a parallel bilayer of H-MoTe2 in AbA BcB stacking, sites lettered from the bottom, anions in capitals | HSE06 on r2SCAN+rVV10 geometries (remark: not checked against measurements) | valence band edge Ev(K) relative to the vacuum above the top surface -5.205 eV | contribution of layer 1 from the bottom to the valence band maximum 1 % | contribution of layer 2 from the bottom to the valence band maximum 99 % | EC(K) − E_vac,top -3.738 eV | proportion of the conduction-band-edge state localised in layer 1 from the bottom 100 % | proportion of the conduction-band-edge state localised in layer 2 from the bottom 0.00 %
5-layer stack of WS2 in AbA BcB CbC BcB AbA stacking, stacking listed bottom to top, anions in uppercase | r2SCAN+rVV10 (remark: not checked against measurements) | absolute Γ-point VBM position (referenced to the vacuum above) -5.282 eV | contribution of layer 1 from the bottom to the valence band maximum 5 % | contribution of layer 2 from the bottom to the valence band maximum 26 % | contribution of layer 3 from the bottom to the valence band maximum 38 % | contribution of layer 4 from the bottom to the valence band maximum 26 % | contribution of layer 5 from the bottom to the valence band maximum 5 %
4-layer stack of BN in Ab Ca Ac Ca stacking, stacking listed bottom to top, anions in uppercase | rev-vdW-DF2 with spin-orbit coupling (remark: not checked against measurements) | energy of the top of the valence band measured from the vacuum level on the upper side, at 0.93 of the distance from Γ to K -6.035 eV | contribution of layer 1 from the bottom to the valence band maximum 1 % | contribution of layer 2 from the bottom to the valence band maximum 20 % | contribution of layer 3 from the bottom to the valence band maximum 44 % | contribution of layer 4 from the bottom to the valence band maximum 35 % | M-point conduction-band minimum (CBM) measured from the upper-surface vacuum level -1.765 eV
AcBbA BcCaB structure of bilayer α-In2Se3 with octahedral sides out and tetrahedral sides in, stacking listed bottom to top, anions in uppercase | HSE06 on r2SCAN+rVV10 geometries (remark: not checked against measurements; a layer's own planes slip at some shifts, so it may keep its form only by symmetry) | valence band maximum at 0.30 of the way from Γ to M relative to the upper vacuum level -6.953 eV | contribution of layer 1 from the bottom to the valence band maximum 55 % | contribution of layer 2 from the bottom to the valence band maximum 45 % | conduction band minimum at Γ relative to the top vacuum level -5.670 eV | proportion of the conduction-band-edge state localised in layer 1 from the bottom 49 % | proportion of the conduction-band-edge state localised in layer 2 from the bottom 51 %
AbA CaC BcB CbC stacked WSe2 multilayer (layer number N = 4), stacking listed bottom to top, anions in uppercase | optB86b-vdW (remark: not checked against measurements) | valence-band maximum (VBM) vs. vacuum above the slab -5.030 eV | vacuum-aligned CBM (top-side vacuum reference) -3.931 eV
MoS2-MoS2-WS2 van der Waals stack with stacking sequence AbA-BaB-AbA from the bottom up, stacking sequence read from the bottom up, capital letters denote anions, lattice-matched by strain | rev-vdW-DF2 with spin-orbit coupling (remark: not checked against measurements) | absolute Γ-point VBM position (referenced to the vacuum above) -5.547 eV | contribution of layer 1 from the bottom to the valence band maximum 15 % | contribution of layer 2 from the bottom to the valence band maximum 54 % | contribution of layer 3 from the bottom to the valence band maximum 31 % | CBM at 0.53 of Γ→K vs. vacuum (top surface) -4.487 eV | proportion of the conduction-band-edge state localised in layer 1 from the bottom 37 %
monolayer PtSe2 on a polar monolayer of α-In2Se3-type Ga2S3, 1×1 on 1×1 cells, the polar layer strained to fit, the polar layer's dipole away from PtSe2, which lies on its sixfold side | rev-vdW-DF2 (remark: not checked against measurements) | valence-band maximum (VBM) vs. vacuum above the slab -5.769 eV | vacuum-aligned CBM (top-side vacuum reference) -5.472 eV
4-layer stack of GaS in AbbA BccB CaaC AbbA stacking, stacking listed bottom to top, anions in uppercase | rev-vdW-DF2 (remark: not checked against measurements) | valence-band maximum (VBM) vs. vacuum above the slab -5.941 eV | vacuum-aligned CBM (top-side vacuum reference) -4.198 eV
antiparallel bilayer of boron phosphide on WS2 in AbA Ba stacking, stacking sequence read from the bottom up, capital letters denote anions, lattice-matched by strain | optB86b-vdW (remark: not checked against measurements) | valence-band maximum (VBM) vs. vacuum above the slab -5.275 eV | vacuum-aligned CBM (top-side vacuum reference) -4.329 eV
antiparallel bilayer of WSi2N4 in AbBcBbA BaAcAaB stacking, stacking listed bottom to top, anions in uppercase | rev-vdW-DF2 (remark: not checked against measurements) | valence-band maximum (VBM) vs. vacuum above the slab -5.306 eV | vacuum-aligned CBM (top-side vacuum reference) -3.276 eV
vdW heterojunction of 1L SnSe2 on 1L GaSe with antiparallel AbbA-CbA stacking order, stacking sequence read from the bottom up, capital letters denote anions, lattice-matched by strain | optB86b-vdW (remark: not checked against measurements) | valence-band maximum (VBM) vs. vacuum above the slab -5.848 eV | vacuum-aligned CBM (top-side vacuum reference) -5.350 eV
5-layer stack of MoS2 in AbA CaC AbA BcB CbC stacking, stacking listed bottom to top, anions in uppercase | rev-vdW-DF2 (remark: not checked against measurements) | valence-band maximum (VBM) vs. vacuum above the slab -5.577 eV | vacuum-aligned CBM (top-side vacuum reference) -4.647 eV
In2S3 (monolayer, structure type α-In2Se3), biaxially strained by -4%, initialized in a polar state and then relaxed, six-coordinate metal layer above the four-coordinate one | HSE06 on r2SCAN+rVV10 geometries (remark: not checked against measurements; another form is lower than the polar one) | absolute Γ-point VBM position (referenced to the vacuum above) -7.464 eV | conduction band minimum at Γ relative to the top vacuum level -5.387 eV
bilayer of WSSe (S-W-Se from the bottom) in AbA CaC stacking, stacking listed bottom to top, anions in uppercase | r2SCAN+rVV10 (remark: not checked against measurements) | absolute Γ-point VBM position (referenced to the vacuum above) -4.501 eV | contribution of layer 1 from the bottom to the valence band maximum 84 % | contribution of layer 2 from the bottom to the valence band maximum 16 % | EC(K) − E_vac,top -3.465 eV | proportion of the conduction-band-edge state localised in layer 1 from the bottom 0.00 % | proportion of the conduction-band-edge state localised in layer 2 from the bottom 100 %
AbA BaB configuration of single-layer WSSe atop single-layer WSe2 with the Se face of the Se-W-S sandwich in contact, stacking sequence read from the bottom up, capital letters denote anions, lattice-matched by strain | rev-vdW-DF2 (remark: not checked against measurements) | valence-band maximum (VBM) vs. vacuum above the slab -5.872 eV | vacuum-aligned CBM (top-side vacuum reference) -4.576 eV
bilayer of WSSe (S-W-Se from the bottom) on MoSSe (S-Mo-Se from the bottom) in AbA BaB stacking, stacking sequence read from the bottom up, capital letters denote anions, lattice-matched by strain | LDA (remark: not checked against measurements) | valence-band maximum (VBM) vs. vacuum above the slab -4.698 eV | vacuum-aligned CBM (top-side vacuum reference) -3.635 eV
3-layer stack of GaSe in AbbA CaaC AbbA stacking, stacking listed bottom to top, anions in uppercase | LDA (remark: not checked against measurements) | valence-band maximum (VBM) vs. vacuum above the slab -5.433 eV | vacuum-aligned CBM (top-side vacuum reference) -4.106 eV
2L HfS2 with antiparallel AbC-AcB stacking order, P⊥ = 2 GPa, sites bottom → top, anions uppercase | rev-vdW-DF2 (remark: not checked against measurements) | valence-band maximum (VBM) vs. vacuum above the slab -6.457 eV | vacuum-aligned CBM (top-side vacuum reference) -5.341 eV
4-layer stack of InSe in AbbA BccB CaaC BccB stacking, stacking listed bottom to top, anions in uppercase | HSE06 on r2SCAN+rVV10 geometries (remark: not checked against measurements) | energy of the top of the valence band measured from the vacuum level on the upper side, at 0.11 of the distance from Γ to K -5.929 eV | contribution of layer 1 from the bottom to the valence band maximum 15 % | contribution of layer 2 from the bottom to the valence band maximum 36 % | contribution of layer 3 from the bottom to the valence band maximum 35 % | contribution of layer 4 from the bottom to the valence band maximum 14 % | conduction band minimum at Γ relative to the top vacuum level -4.425 eV
AbA CbC-stacked heterobilayer of Janus H-WSTe (S-W-Te from bottom to top) on WSe2, stacking sequence read from the bottom up, capital letters denote anions, lattice-matched by strain | optB86b-vdW (remark: not checked against measurements) | valence-band maximum (VBM) vs. vacuum above the slab -3.826 eV | vacuum-aligned CBM (top-side vacuum reference) -3.214 eV
an antiparallel bilayer of HfS2 on GaS in AbbA CbA stacking, sites lettered from the bottom, anions in capitals, strained to a common lattice | r2SCAN+rVV10 (remark: not checked against measurements) | energy of the top of the valence band measured from the vacuum level on the upper side, at 0.20 of the distance from Γ to K -6.358 eV | contribution of layer 1 from the bottom to the valence band maximum 87 % | contribution of layer 2 from the bottom to the valence band maximum 13 % | M-point conduction-band minimum (CBM) measured from the upper-surface vacuum level -5.167 eV | proportion of the conduction-band-edge state localised in layer 1 from the bottom 1 % | proportion of the conduction-band-edge state localised in layer 2 from the bottom 99 %
antiparallel bilayer of SnS2 on H-MoTe2 in AbA CbA stacking, stacking sequence read from the bottom up, capital letters denote anions, lattice-matched by strain | optB86b-vdW (remark: not checked against measurements) | valence-band maximum (VBM) vs. vacuum above the slab -5.361 eV | vacuum-aligned CBM (top-side vacuum reference) -5.204 eV
monolayer HfS2 on a polar monolayer of CuInP2S6, √3×√3 on 1×1 cells, rotated by 30°, the polar layer strained to fit, the polar layer's dipole towards HfS2, which lies on its side with the Cu | rev-vdW-DF2 with spin-orbit coupling (remark: not checked against measurements) | valence band maximum relative to the vacuum above (at K in the supercell's folded zone) -6.142 eV | contribution of layer 1 from the bottom to the valence band maximum 100 % | contribution of layer 2 from the bottom to the valence band maximum 0.00 % | conduction band minimum relative to the vacuum above (at M in the supercell's folded zone) -5.355 eV | proportion of the conduction-band-edge state localised in layer 1 from the bottom 2 % | proportion of the conduction-band-edge state localised in layer 2 from the bottom 98 %
bilayer van der Waals heterostructure of PtSe2 on ZrS2 in the antiparallel AbC BaC configuration, stacking sequence read from the bottom up, capital letters denote anions, lattice-matched by strain | r2SCAN+rVV10 (remark: not checked against measurements) | energy of the top of the valence band measured from the vacuum level on the upper side, at 0.10 of the distance from Γ to K -5.956 eV | contribution of layer 1 from the bottom to the valence band maximum 0.00 % | contribution of layer 2 from the bottom to the valence band maximum 100 % | M-point conduction-band minimum (CBM) measured from the upper-surface vacuum level -5.371 eV | proportion of the conduction-band-edge state localised in layer 1 from the bottom 99 % | proportion of the conduction-band-edge state localised in layer 2 from the bottom 1 %
single-layer SnS with the SnS structure, -1% equibiaxial strain, relaxation seeded with a polar structure | HSE06 on r2SCAN+rVV10 geometries (remark: not checked against measurements) | valence band maximum relative to the vacuum above (at 0.75 of the way from Γ to X) -5.034 eV | CBM at 0.81 of Γ→Y vs. vacuum (top surface) -2.909 eV
AbA CbC-stacked heterobilayer of Janus H-MoSTe (Te-Mo-S from bottom to top) on MoSe2, stacking sequence read from the bottom up, capital letters denote anions, lattice-matched by strain | rev-vdW-DF2 with spin-orbit coupling (remark: not checked against measurements) | energy of the top of the valence band measured from the vacuum level on the upper side, at 0.09 of the distance from Γ to K -6.156 eV | contribution of layer 1 from the bottom to the valence band maximum 1 % | contribution of layer 2 from the bottom to the valence band maximum 99 % | EC(K) − E_vac,top -5.414 eV | proportion of the conduction-band-edge state localised in layer 1 from the bottom 100 % | proportion of the conduction-band-edge state localised in layer 2 from the bottom 0.00 %
van der Waals heterostructure of monolayer HfSe2 on polar monolayer In2S3 (α-In2Se3 structure), 1×1 on 1×1 supercell, polar layer strained to match, polarization pointing away from HfSe2, which sits on the sixfold-coordinated side | optB86b-vdW (remark: not checked against measurements; rough, as the gap is nearly or fully closed) | valence-band maximum (VBM) vs. vacuum above the slab -5.625 eV | vacuum-aligned CBM (top-side vacuum reference) -5.568 eV
monolayer GaSe-type AlTe on a polar monolayer of α-In2Se3, 1×1 on 1×1 cells, the polar layer strained to fit, the polar layer's dipole towards GaSe-type AlTe, which lies on its fourfold side | r2SCAN+rVV10 (remark: not checked against measurements) | valence band maximum at 0.33 of the way from Γ to M relative to the upper vacuum level -5.334 eV | contribution of layer 1 from the bottom to the valence band maximum 100 % | contribution of layer 2 from the bottom to the valence band maximum 0.00 % | conduction band minimum at Γ relative to the top vacuum level -4.049 eV | proportion of the conduction-band-edge state localised in layer 1 from the bottom 88 % | proportion of the conduction-band-edge state localised in layer 2 from the bottom 12 %
single-layer NbOBr2 with the NbOI2-type structure, -2% equibiaxial strain, relaxation seeded with a polar structure | r²SCAN (remark: not checked against measurements; it has no polar well) | valence-band maximum (VBM) vs. vacuum above the slab -6.050 eV | vacuum-aligned CBM (top-side vacuum reference) -4.970 eV
a parallel bilayer of MoSe2 on WSe2 in AbA BcB stacking, sites lettered from the bottom, anions in capitals, strained to a common lattice | rev-vdW-DF2 (remark: not checked against measurements) | valence-band maximum (VBM) vs. vacuum above the slab -5.337 eV | vacuum-aligned CBM (top-side vacuum reference) -4.083 eV
parallel heterobilayer of SnS2 on ZrS2 with AbC BcA stacking, stacking sequence read from the bottom up, capital letters denote anions, lattice-matched by strain | r2SCAN+rVV10 (remark: not checked against measurements) | absolute Γ-point VBM position (referenced to the vacuum above) -6.828 eV | contribution of layer 1 from the bottom to the valence band maximum 99 % | contribution of layer 2 from the bottom to the valence band maximum 1 % | M-point conduction-band minimum (CBM) measured from the upper-surface vacuum level -5.407 eV | proportion of the conduction-band-edge state localised in layer 1 from the bottom 77 % | proportion of the conduction-band-edge state localised in layer 2 from the bottom 23 %
CuInP2S6 single layer adopting the CuInP2S6-type lattice, relaxed from a polar start, dipole pointing up | GGA-PBEsol (remark: not checked against measurements; another form is lower than the polar one) | valence-band maximum (VBM) vs. vacuum above the slab -5.818 eV | vacuum-aligned CBM (top-side vacuum reference) -4.098 eV